ωB97M-V//ωB97X-D3(BJ) predicts that RuH2Cl⁻(g) → RuH2⁻(g) + Cl(g) (remark: not checked against measurements) has a dissociation energy at 0 K of 4.73 eV.
ωB97M-V//ωB97X-D3(BJ) predicts that NH2⁻ loss from YH2(NH2)⁻ to form YH2 in the gas phase (remark: not checked against measurements) has a dissociation energy at 0 K of 4.21 eV.
ωB97M-V//ωB97X-D3(BJ) gives the gas-phase dissociation RhCp(cod)⁻ → RhCp⁻ + cod (cod: 1,5-cyclooctadiene) (remark: not checked against measurements; the ion is at best metastable) a dissociation energy at 0 K of 2.61 eV.
ωB97M-V//ωB97X-D3(BJ) predicts that the gas-phase dissociation SnMe2F2⁺ → SnMe2F⁺ + F (remark: not checked against measurements) has a dissociation energy at 0 K of 2.11 eV.
ωB97M-V//ωB97X-D3(BJ) predicts that the reaction WHF5⁺(g, rearranged) → WF5(g) + H⁺(g) (remark: not checked against measurements) has a dissociation energy at 0 K of 6.50 eV.
ωB97M-V//ωB97X-D3(BJ) predicts that the gas-phase dissociation AsOF3⁺ → AsOF2 + F⁺ (remark: not checked against measurements) has a dissociation energy at 0 K of 9.59 eV.
ωB97M-V//ωB97X-D3(BJ) gives MnH(CO)2⁻(g) → Mn(CO)2⁻(g) + H(g) (remark: not checked against measurements; spin-contaminated; a ground state's spin is unsure) a dissociation energy at 0 K of 3.27 eV.
ωB97M-V//ωB97X-D3(BJ) gives the SnH3⁻ + SH dissociation channel of gas-phase SnH3(SH)⁻ (remark: not checked against measurements) a dissociation energy at 0 K of 1.52 eV.
ωB97M-V//ωB97X-D3(BJ) predicts that the gas-phase dissociation CH2=CF⁻ → CH2C⁻ + F (parent molecule: 1-fluorovinyl radical) (remark: not checked against measurements) has a dissociation energy at 0 K of 4.95 eV.
ωB97M-V//ωB97X-D3(BJ) gives the gas-phase dissociation Ni(acac)⁺ → Ni + acac⁺ (rearranged) (acac: acetylacetonato) (remark: not checked against measurements) a dissociation energy at 0 K of 5.08 eV.
ωB97M-V//ωB97X-D3(BJ) gives the gas-phase dissociation WO2(NMe2)⁻ → WO2⁻ + NMe2 (remark: not checked against measurements) a dissociation energy at 0 K of 3.92 eV.
ωB97M-V//ωB97X-D3(BJ) predicts that the GaCl(OH)⁻ + OH dissociation channel of gas-phase GaCl(OH)2⁻ (remark: not checked against measurements) has a dissociation energy at 0 K of 2.58 eV.
ωB97M-V//ωB97X-D3(BJ) gives the gas-phase dissociation Ru(MeCp)H⁻ → RuH + MeCp⁻ (remark: not checked against measurements; a ground state's spin is unsure) a dissociation energy at 0 K of 2.64 eV.
ωB97M-V//ωB97X-D3(BJ) predicts that the gas-phase dissociation TaO(NH2)3⁻ → Ta(NH2)3⁻ + O (remark: not checked against measurements; the ion is at best metastable; a dipole-bound anion wouldn't show in this basis) has a dissociation energy at 0 K of 8.08 eV.
ωB97M-V//ωB97X-D3(BJ) predicts that RhClBr⁻(g) → RhCl⁻(g) + Br(g) (remark: not checked against measurements; spin-contaminated) has a dissociation energy at 0 K of 4.41 eV.
ωB97M-V//ωB97X-D3(BJ) predicts that the gas-phase dissociation RhMe(CO)4⁺ → RhMe(CO)3⁺ + CO (remark: not checked against measurements; far from the other functionals) has a dissociation energy at 0 K of 0.84 eV.
ωB97M-V//ωB97X-D3(BJ) gives the gas-phase dissociation dmamp⁺ (rearranged) → (CH3)2NCH2C(O)CH3 + CH3⁺ (parent molecule: 1-dimethylamino-2-methyl-2-propoxyl radical) (remark: not checked against measurements) a dissociation energy at 0 K of 5.27 eV.
ωB97M-V//ωB97X-D3(BJ) gives the gas-phase dissociation IrCp(C2H4)2⁺ → IrCp(C2H4) + C2H4⁺ (remark: not checked against measurements) a dissociation energy at 0 K of 5.37 eV.
ωB97M-V//ωB97X-D3(BJ) gives the gas-phase dissociation GeMe3(vinyl)⁺ → GeMe3⁺ + C2H3 (remark: not checked against measurements) a dissociation energy at 0 K of 1.08 eV.
ωB97M-V//ωB97X-D3(BJ) predicts that the gas-phase dissociation GaCl3(PMe3)⁺ → GaCl2(PMe3) + Cl⁺ (remark: not checked against measurements) has a dissociation energy at 0 K of 8.37 eV.
ωB97M-V//ωB97X-D3(BJ) gives the gas-phase dissociation C3F8⁻ (much stretched) → n-C3F7 + F⁻ (parent molecule: octafluoropropane) (remark: not checked against measurements; the ion is at best metastable) a dissociation energy at 0 K of 1.86 eV.
ωB97M-V//ωB97X-D3(BJ) predicts that NO⁻ loss from Mo(CO)2(NO)⁻ to form Mo(CO)2 in the gas phase (remark: not checked against measurements; unsure, as CCSD(T) disagrees; the double hybrid and the other functionals disagree; a ground state's spin is unsure) has a dissociation energy at 0 K of 3.91 eV.
ωB97M-V//ωB97X-D3(BJ) predicts that the gas-phase dissociation SiMeF⁺ → SiF⁺ + CH3 (remark: not checked against measurements) has a dissociation energy at 0 K of 1.65 eV.
ωB97M-V//ωB97X-D3(BJ) predicts that the gas-phase dissociation SiMe2F⁻ → SiMeF + CH3⁻ (remark: not checked against measurements) has a dissociation energy at 0 K of 3.39 eV.